First-principles data

r2SCAN predicts that Be2NiSiSe4 (I-4) has an energy of formation of -0.47 eV per atom. Boltzmann equation in r²SCAN+rVV10 predicts that MgHgSn2P4 (I-4) has a share of the lattice thermal conductivity that is tunnelling between modes at 300 K by the Boltzmann equation in r2SCAN of 1.34 %, a ratio of the best direction's lattice thermal conductivity to the worst's at 300 K by the Boltzmann equation in r2SCAN of 1.25, a lattice thermal conductivity in its worst direction at 300 K by the Boltzmann equation in r2SCAN of 3.84 W/(m K), a mean width of the phonons, as a share of their frequency, in r2SCAN with dispersion forces at 300 K of 0.9 % and a mean lattice thermal conductivity at 300 K by the Boltzmann equation in r2SCAN of 4.48 W/(m K).